| formula | symmetry | case | theory | remark | result |
|---|---|---|---|---|---|
| GaMe3 adsorbed on Si(100)-(2×1), with one F on each dimer atom | - | molecularly adsorbed at 0.85 per nm² | rev-vdW-DF2//r2SCAN+rVV10 | not checked against measurements; at best metastable, as a reacted form is lower in r2SCAN+rVV10 | energy of adsorption, negative when adsorption is favorable -0.33 eV |
| bare Ru(0001) surface | - | reaction Ru(cymene)(chd) → Ru(cymene)* + chd* (Ru(cymene)(chd) = (1,3-cyclohexadiene)(p-cymene)ruthenium) at a full inhibitor layer of aniline (bound by aniline → C6H6N* + ½ H2; 1.9 per nm²), in-plane cell area 1.57 nm² | r2SCAN+rVV10 | not checked against measurements; a spectator ligand has slipped on or left its metal; from a constrained structure, not a true saddle | ΔETS (vs. separated reactants) 1.21 eV; ETS − EIS, with the adsorbed state as initial state (IS) 2.41 eV; change in transition-state energy on inhibition, inhibited minus uninhibited, most favourable site on each surface 4.02 eV |
| 5-layer stack of BN in Ab Bc Ca Ac Ba stacking | - | stacking written from the bottom layer up, anion sites capitalized | LDA | not checked against measurements; the LDA lacks long-range dispersion | interlayer binding energy per interface 10.19 meV Å⁻² |
| 2H-molybdenum(IV) selenide | - | Cᵢ defect | r2SCAN+rVV10 | - | r_min(C–Se), charge state q = 0 1.83 Å; r_min(C–Se), charge state q = -1 1.85 Å |
| InGaZnO₄ in the amorphous state | - | reaction In-O + H2O → In-OH + H-O of one molecule with one In-O bond, at one 2.13 Å bond chosen for a low-lying TS, where the attacked In has 5 O neighbors and the leaving O has 1 Ga and 2 In, at 94° and 120° to the bond | rev-vdW-DF2 on r2SCAN+rVV10 geometries | barely checked against measurements; a learned potential made the glass; probably about 0.2 eV too low, to judge by coupled cluster on molecules; the search is unsure in glasses with a metal; the attacked bond doesn't fully break | transition-state energy relative to the gas-phase molecule and pristine glass 0.33 eV |
| HF-adsorbed GaN(101̄0) (surface density 4.1 HF nm⁻², no preadsorbed species) | - | 0.99 nm² slab cell | r2SCAN+rVV10 | from a provisional projection | average ICOHP of the H-N bonds for added H coordinated to 1 N -8.72 eV; mean H-N bond order (ICOBI) for added H bonded to 1 N 0.84 |
| the aqueous equilibrium [Sc(H2O)7]³⁺ + H2PO4⁻ ⇌ [Sc(H2PO4)(H2O)5]²⁺ + 2 H2O | - | ligand, in any protonation state: phosphate | PBE0-D3(BJ)/SMD//B3LYP-D4 with no outer waters | the same calculation in ωB97M-V/SMD missed its lab check; the method's mean absolute error on like measurements is 8.8 log units | base-10 logarithm of the binding constant K at 25 °C 12.9 |
| stepped 4H-SiC(0001) surface with bilayer steps, H-terminated except at the reaction site | - | reaction Al(CH3)3(g) → Al(CH3)2* + CH3* (dissociative adsorption) at two neighbouring atoms of a step's edge (bare C and bare C), in-plane supercell area 2.62 nm² | transition-state theory on rev-vdW-DF2//r2SCAN+rVV10 | r2SCAN+rVV10 missed its lab check on barriers; a barrierless path may exist; a lower path may exist; a spin crossing wasn't calculated; its electronic state is in doubt | log k (base 10, s⁻¹) referenced to the adsorbed state, T = 1100 °C 9.3; log k (base 10, s⁻¹) referenced to the adsorbed state, T = 1350 °C 9.8 |
| gas-phase formation of Ni(CH₂CHCH₂)(HCOO) and CH₃CHCH₂ from Ni(CH₂CHCH₂)₂ and HCOOH by protonolysis | - | - | ωB97M-V//ωB97X-D3(BJ) | this method missed its lab check on activation energies | enthalpy of activation at 298 K (singlet pathway, from separated reactants) 34.6 kJ mol⁻¹ |
| RhF₄ on Si-terminated MnP-type RhSi(011), axes b < a < c | - | - | RPBE//rev-vdW-DF2 | the same calculation in rev-vdW-DF2 missed its lab check | Ead (negative = bound) -4.57 eV; E_f [reference phases: Rh(s), HF(g), H₂(g)] 0.09 eV |
| unsupported (010) nanosheet comprising 4 cationic layers of orthorhombic Pca21-ZrO₂ | - | P ∥ c, 2 H₂O(ads) per face, 27 Å² cell | HSE06 on r2SCAN+rVV10 geometries | the same calculation in r2SCAN+rVV10 missed its lab check; it may have no barrier to the lower form; only metastable | γ_surf (mean of both faces, relative to the crystal and free H2O at 0 K) -0.1 J m⁻²; adsorption energy per H₂O relative to the bare film (negative if favorable) -1.493 eV |
| Ir(111), with a quarter layer of O in fcc hollows (2×2) | - | Si atom (in CH3Cl2Si; bonded to C and 2 Cl, and to O of the surface) of reacted SiMeCl3 (split into CH3Cl2Si (on Ir and O) and Cl (on Ir)), coverage 0.98 per nm² | r2SCAN ΔSCF on r2SCAN+rVV10 geometries | not checked against measurements; other products may be lower | core-level Si 2p3/2 binding-energy shift (relative to Si bonded to C and 3 Cl in gaseous SiMeCl3, after adding the adsorbate-free surface's work function) -2.05 eV; initial-state part of the Si 2p3/2 shift (relative to Si bonded to C and 3 Cl in gaseous SiMeCl3, after adding the adsorbate-free surface's work function) -0.16 eV; final-state (screening) part of the Si 2p3/2 shift (relative to Si bonded to C and 3 Cl in gaseous SiMeCl3, after adding the adsorbate-free surface's work function) -1.89 eV |
| [Ga(NH₂OH)(H₂O)₅]³⁺(aq) | - | octahedral, singlet, ligand bound by 1 O on N, protonated at amine N; ligand, in any protonation state: hydroxylamine | ωB97M-V/SMD//B3LYP-D4 with no outer waters | - | HOMO energy -11.622 eV; lowest unoccupied molecular orbital (LUMO) energy (state may be diffuse) 0.106 eV; continuum solvation energy -1905.3 kJ mol⁻¹; dipole moment about the center of mass 4.79 D |
| SiClOCH(CH₂N(CH₃)₂)(CH₃) adsorbed on Ni/Si-terminated NiSi(111) | - | - | rev-vdW-DF2 | this method missed its lab check | formation energy (against CH4(g), NH3(g), H2O(g), SiH4(g), HCl(g) and H2(g)) 1.04 eV |
| non-crystalline HfO₂ layer over a non-crystalline InGaZn₄O₇ underlayer | - | O atom (bonded to 3 Zn at 1.96 to 2.09 Å and 1 Hf at 2.21 Å; 1.5 Å into the amorphous InGaZn4O7 from the interface) in a stack | HSE06 ΔSCF | atoms' shifts narrowly missed their lab check; one small model of the interface | O 1s binding energy shift relative to the average inside the amorphous InGaZn₄O₇ -0.69 eV |
| near-interface regular oxygen atom, a-Al₂O₃ on a-InGaZn₄O₇ | - | 3.0 Å into the amorphous Al2O3 from interface 1, total charge +1, reaction: O-H → H on another O, sought towards the channel's middle | HSE | one path at one site in one model; not checked against measurements | ETS − EIS 0.25 eV; activation energy for the reverse reaction, Ea,r 1.60 eV; reaction energy (negative = exothermic) -1.35 eV |
| CoSi2 | Fm-3m | free-standing 1.23 nm thick (111) film, 12 atomic layers, both faces Si-terminated and cut 0.77 Å above the next Co layer, with 8.2 O atoms/nm² adsorbed in an ordered layer on the top face | r²SCAN | - | adsorbate height h_O measured from the film's topmost atom 1.00 Å; shortest O–Si adsorbate–substrate distance 1.60 Å |
| Ti–I pair (neutral atoms, isolated) | - | lowest state found, E(AB) − E(A) − E(B) | scalar-relativistic LDA | not checked against measurements | energy relative to the separated atoms at R = 1.2 Å 77.15 eV; energy relative to the separated atoms at R = 1.3 Å 51.54 eV; energy relative to the separated atoms at R = 1.4 Å 34.10 eV; energy relative to the separated atoms at R = 1.5 Å 22.15 eV; energy relative to the separated atoms at R = 1.6 Å 13.45 eV; energy relative to the separated atoms at R = 1.8 Å 3.386 eV |
| aqueous [Fe(C₂H₃O₂)(H₂O)₅]²⁺ ion | - | octahedral, sextet, ligand bound by 1 carboxyl O; ligand, in any protonation state: acetate | ωB97M-V/SMD//B3LYP-D4 with no outer waters | - | partial charge on Fe from IAO population analysis 1.97 e; intrinsic atomic orbital charge on the acetate ligand -0.58 e; IAO charge per coordinated H2O (avg.) 0.12 e; highest IAO charge on any H atom 0.455 e; Fe spin population 4.37 |
| gas-phase dissociation IrCp(CO)(OH2)⁻ (in loosely held pieces) → IrCp(CO)⁻ + H2O | - | - | ωB97M-V//ωB97X-D3(BJ) | not checked against measurements | 0 K dissociation energy 0.53 eV |
| Ga₂O₃ in the amorphous state | - | O atom (bonded to 3 Ga at 1.89 to 1.92 Å), pristine, quenched model 1 | r2SCAN with semicore states | such values missed their lab check; a learned potential made the glass | ¹⁷O QCC (C_Q) 7.28 MHz |
| amorphous Si₃₆O₇₅H₆ cell representing SiO₂ with one OH per six silicon atoms | - | reaction Si-O + HF → Si-F + H-O of one molecule with one Si-O bond, product of attack on a representative 1.61 Å Si–O bond, attacked Si initially coordinated by 4 O, leaving O by 2 Si at 156° to that bond | r2SCAN+rVV10 | the glass is a bond-switching model; the attacked bond doesn't fully break | distance of the departing oxygen atom from the attacked silicon atom 1.88 Å; separation between the Si under attack and the incoming molecule's F 1.68 Å; separation of the migrating hydrogen from the molecule-derived fluorine 3.19 Å; r(leaving O···transferred H) 1.00 Å |
| hydrogen interstitial (H_i) in amorphous In-Zn oxide with In:Zn = 2:1 | - | charge +1, hydroxyl O bonded to Zn at 2.12 Å and In at 2.13 and 2.25 Å, next O at 1.52 Å from H | r²SCAN | a learned potential made the glass; this method's wavenumbers just missed their lab check | ω(O-H), harmonic stretch 2585 cm-1; O–H distance 1.023 Å; Bader charge of H 0.64 e |
| the reaction Ni(CH3N(CH3)CH2C(CH3)O)(dmap)* → Ni(dmap)* + CH3N(CH3)CH2C(CH3)O* on Ni-terminated δ-Ni2Si(100) (axes b < a < c) | - | dmap: 1-dimethylamino-2-propoxide | optB88-vdW//rev-vdW-DF2 | this method puts whole depositions too far uphill | ΔE of reaction with adsorbates at infinite separation -0.72 eV |